Q: What does HSE06 on r2SCAN geometries give for an In atom (bonded to 6 O; 2.66 Å from the defect) at interstitial H (charge +1; as a hydroxyl; nearest metals Zn at 2.4 Å, In at 2.6 Å, In at 2.7 Å, In at 2.8 Å and In at 2.8 Å) in a-InGaZnO4 (cooling rate 3 K/ps) (remark: such values missed their lab check, which had only other elements; a learned potential made the glass)?
A: The nuclear quadrupole interaction constant C_Q(¹¹⁵In) is -186 MHz.